First-principles data

## amorphous In-Ga-Zn oxide (In:Ga:Zn = 1:1:4), Zn atom (bonded to 4 O; 2.85 Å from the defect) at interstitial H (charge -1; as a hydroxyl; nearest metals Ga at 2.5 Å, Zn at 2.6 Å, Zn at 2.6 Å, Zn at 2.9 Å and Ga at 2.9 Å)
r2SCAN meta-GGA results
remark: such values missed their lab check; a learned potential made the glass; it may ionize in a larger cell; metals trap two of the electrons, and in HSE06 such forms are almost never as stable as charge +1
electric quadrupole interaction constant C_Q(⁶⁷Zn): -10.1 MHz
electric field gradient asymmetry parameter: 0.76

## amorphous indium zinc oxide with an atomic In:Zn ratio of 1:1, Zn atom (bonded to 4 O; 3.50 Å from the defect) at interstitial H (charge -1; as H on metal; nearest metals Zn at 1.6 Å, Zn at 1.7 Å, In at 3.3 Å, Zn at 3.5 Å and In at 3.6 Å)
r2SCAN meta-GGA results
remark: such values missed their lab check; a learned potential made the glass; usually not the lowest form at this charge; the sign means little, as η is near 1
electric quadrupole interaction constant C_Q(⁶⁷Zn): -13.9 MHz
electric field gradient asymmetry parameter: 0.96

## amorphous Ga-Zn oxide (Ga:Zn = 5:1), Zn atom (bonded to 4 O; 3.02 Å from the defect) at interstitial H (charge -1; as a hydroxyl; nearest metals Ga at 2.4 Å, Ga at 2.6 Å, Ga at 2.7 Å, Zn at 3.0 Å and Ga at 3.2 Å)
HSE06 on r²SCAN geometries results
remark: such values missed their lab check; a learned potential made the glass; metals trap two of the electrons
electric quadrupole interaction constant C_Q(⁶⁷Zn): 21.3 MHz

## amorphous gallium zinc oxide with an atomic Ga:Zn ratio of 1:1, Zn atom (bonded to 4 O; 2.27 Å from the defect) at an O vacancy holding two H (charge 0; as two H on metals; the missing O was bonded to 2 Ga and 1 Zn; nearest metals Ga at 1.8 Å, Ga at 1.9 Å, Zn at 2.4 Å, Zn at 2.6 Å and Ga at 3.4 Å)
r2SCAN meta-GGA results
remark: such values missed their lab check; a learned potential made the glass; includes a lasting rearrangement of the glass; the sign means little, as η is near 1
electric quadrupole interaction constant C_Q(⁶⁷Zn): -17.8 MHz
electric field gradient asymmetry parameter: 0.98

## amorphous gallium zinc oxide with an atomic Ga:Zn ratio of 1:5, Zn atom (bonded to 5 O; 3.84 Å from the defect) at an O vacancy (charge +2; the missing O was bonded to 1 Ga and 3 Zn; nearest metals Zn at 1.8 Å, Zn at 2.1 Å, Zn at 2.3 Å, Ga at 2.5 Å and Zn at 3.2 Å)
HSE06 on r²SCAN geometries results
remark: such values missed their lab check; a learned potential made the glass
electric quadrupole interaction constant C_Q(⁶⁷Zn): 12.0 MHz

## amorphous multicomponent oxide with In, Ga and Zn cations in a mole ratio of 2:1:3, Zn atom (bonded to 4 O at 1.99 to 2.06 Å), defect-free, melt-quenched sample 5
HSE06 on r²SCAN geometries results
remark: such values missed their lab check; a learned potential made the glass
electric quadrupole interaction constant C_Q(⁶⁷Zn): 5.3 MHz

## amorphous indium zinc oxide with an atomic In:Zn ratio of 2:1, Zn atom (bonded to 4 O; 2.94 Å from the defect) at an O vacancy with one H 3.8 Å away (charge -1; as H on metal; the missing O was bonded to 3 In and 1 Zn; the metals nearest to the vacant site are Zn at 1.8 Å, In at 1.8 Å, In at 2.2 Å, Zn at 2.9 Å and In at 3.2 Å)
LAK on r²SCAN geometries results
remark: such values missed their lab check; a learned potential made the glass; it may ionize in a larger cell; metals trap two of the electrons, and in HSE06 such forms are almost never as stable as charge +1
electric quadrupole interaction constant C_Q(⁶⁷Zn): 22.0 MHz

## amorphous indium zinc oxide with an atomic In:Zn ratio of 1:3, Zn atom (bonded to 5 O at 2.01 to 2.31 Å), defect-free, melt-quenched sample 7
r2SCAN meta-GGA results
remark: such values missed their lab check; a learned potential made the glass
electric quadrupole interaction constant C_Q(⁶⁷Zn): 11.5 MHz
electric field gradient asymmetry parameter: 0.51

## amorphous multicomponent oxide with In, Ga and Zn cations in a mole ratio of 5:1:6, Zn atom (bonded to 4 O; 3.17 Å from the defect) at interstitial H (charge -1; as H on metal; nearest metals In at 1.9 Å, In at 2.1 Å, Zn at 2.7 Å, Zn at 2.9 Å and In at 3.1 Å)
r2SCAN meta-GGA results
remark: such values missed their lab check; a learned potential made the glass; usually not the lowest form at this charge
electric quadrupole interaction constant C_Q(⁶⁷Zn): 19.1 MHz
electric field gradient asymmetry parameter: 0.67

## amorphous In-Ga-Zn oxide (In:Ga:Zn = 3:1:2), Zn atom (bonded to 6 O; 3.48 Å from the defect) at an O vacancy holding one H (charge -1; as H on metal; the missing O was bonded to 1 In and 2 Zn; nearest metals Zn at 1.8 Å, In at 1.9 Å, Zn at 1.9 Å, In at 3.1 Å and Ga at 3.5 Å)
r2SCAN meta-GGA results
remark: such values missed their lab check; a learned potential made the glass; it may ionize in a larger cell; metals trap two of the electrons, and in HSE06 such forms are almost never as stable as charge +1; the sign means little, as η is near 1
electric quadrupole interaction constant C_Q(⁶⁷Zn): -9.1 MHz
electric field gradient asymmetry parameter: 0.94

## amorphous multicomponent oxide with In, Ga and Zn cations in a mole ratio of 2:3:1, Zn atom (bonded to 4 O; 2.74 Å from the defect) at an O vacancy holding one H (charge -1; as H on metal; the missing O was bonded to 1 In, 2 Ga and 1 Zn; nearest metals In at 1.6 Å, Ga at 2.0 Å, Ga at 2.1 Å, Zn at 2.7 Å and Ga at 3.5 Å)
LAK on r²SCAN geometries results
remark: such values missed their lab check; a learned potential made the glass; it may ionize in a larger cell; metals trap two of the electrons, and in HSE06 such forms are almost never as stable as charge +1
electric quadrupole interaction constant C_Q(⁶⁷Zn): 48.1 MHz

## amorphous gallium zinc oxide with an atomic Ga:Zn ratio of 1:2, Zn atom (bonded to 4 O; 2.81 Å from the defect) at interstitial H (charge +1; as a hydroxyl; nearest metals Zn at 2.5 Å, Zn at 2.5 Å, Zn at 2.5 Å, Zn at 2.8 Å and Zn at 2.8 Å)
r2SCAN meta-GGA results
remark: such values missed their lab check; a learned potential made the glass
electric quadrupole interaction constant C_Q(⁶⁷Zn): -20.9 MHz
electric field gradient asymmetry parameter: 0.75

## amorphous indium zinc oxide with an atomic In:Zn ratio of 1:5, Zn atom (bonded to 4 O; 2.37 Å from the defect) at interstitial H (charge +1; as a hydroxyl; nearest metals Zn at 2.2 Å, Zn at 2.4 Å, Zn at 2.4 Å, Zn at 2.7 Å and In at 2.7 Å)
r2SCAN meta-GGA results
remark: such values missed their lab check; a learned potential made the glass; includes a lasting rearrangement of the glass
electric quadrupole interaction constant C_Q(⁶⁷Zn): 16.0 MHz
electric field gradient asymmetry parameter: 0.68

## amorphous In-Zn oxide (In:Zn = 5:1), Zn atom (neighbours O at 1.95, 2.03 and 2.06 Å; H at 1.67 Å; nearest metal In at 3.01 Å; 1.67 Å from the defect) at an O vacancy holding two H (charge +2; as one H on metal and a hydroxyl; the missing O was bonded to 2 In and 1 Zn; nearest metals Zn at 1.8 Å, In at 2.2 Å, In at 2.5 Å, In at 3.4 Å and In at 3.4 Å)
LAK on r²SCAN geometries results
remark: such values missed their lab check; a learned potential made the glass
electric quadrupole interaction constant C_Q(⁶⁷Zn): 17.7 MHz
electric field gradient asymmetry parameter: 0.40

## amorphous indium zinc oxide with an atomic In:Zn ratio of 1:2, Zn atom (bonded to 4 O at 1.94 to 2.02 Å), defect-free, melt-quenched sample 6
HSE06 on r²SCAN geometries results
remark: such values missed their lab check; a learned potential made the glass; the sign means little, as η is near 1
electric quadrupole interaction constant C_Q(⁶⁷Zn): -22.0 MHz

## amorphous multicomponent oxide with In, Ga and Zn cations in a mole ratio of 1:3:6, Zn atom (bonded to 4 O; 3.64 Å from the defect) at interstitial H (charge -1; as a hydroxyl; nearest metals Ga at 2.5 Å, Zn at 2.5 Å, In at 3.0 Å, In at 3.0 Å and Ga at 3.0 Å)
HSE06 on r²SCAN geometries results
remark: such values missed their lab check; a learned potential made the glass; it may ionize in a larger cell; metals trap two of the electrons, and in HSE06 such forms are almost never as stable as charge +1; the sign means little, as η is near 1
electric quadrupole interaction constant C_Q(⁶⁷Zn): -13.0 MHz

## amorphous multicomponent oxide with In, Ga and Zn cations in a mole ratio of 3:2:1, Zn atom (bonded to 3 O and 1 H; to 4 O without the defect; 1.81 Å from the defect) at an O vacancy holding one H (charge -1; as H on metal; the missing O was bonded to 2 In, 1 Ga and 1 Zn; nearest metals Zn at 1.8 Å, Ga at 2.0 Å, In at 2.2 Å, In at 2.6 Å and In at 3.3 Å)
r2SCAN meta-GGA results
remark: such values missed their lab check; a learned potential made the glass; it may ionize in a larger cell; metals trap two of the electrons, and in HSE06 such forms are almost never as stable as charge +1; includes a lasting rearrangement of the glass
electric quadrupole interaction constant C_Q(⁶⁷Zn): 29.4 MHz
electric field gradient asymmetry parameter: 0.43

## amorphous multicomponent oxide with In, Ga and Zn cations in a mole ratio of 1:1:2, Zn atom (bonded to 4 O; to 5 O without the defect; 2.65 Å from the defect) at an O vacancy holding one H (charge -1; as H on metal; the missing O was bonded to 2 In and 2 Zn; nearest metals Zn at 1.9 Å, In at 2.1 Å, Zn at 2.7 Å, In at 3.0 Å and Ga at 3.2 Å)
LAK on r²SCAN geometries results
remark: such values missed their lab check; a learned potential made the glass; metals trap two of the electrons, and in HSE06 such forms are almost never as stable as charge +1
electric quadrupole interaction constant C_Q(⁶⁷Zn): 19.3 MHz

## amorphous gallium zinc oxide with an atomic Ga:Zn ratio of 2:1, Zn atom (bonded to 4 O at 1.91 to 2.03 Å) (the higher in coupling of 2 such), defect-free, melt-quenched sample 4
r2SCAN meta-GGA results
remark: such values missed their lab check; a learned potential made the glass
electric quadrupole interaction constant C_Q(⁶⁷Zn): 23.7 MHz
electric field gradient asymmetry parameter: 0.79

## amorphous InGaZnO4 (cooled at 3 K/ps), Zn atom (bonded to 5 O at 2.00 to 2.24 Å), defect-free, quenched sample 6
r2SCAN meta-GGA results
remark: such values missed their lab check; a learned potential made the glass
electric quadrupole interaction constant C_Q(⁶⁷Zn): -11.4 MHz
electric field gradient asymmetry parameter: 0.36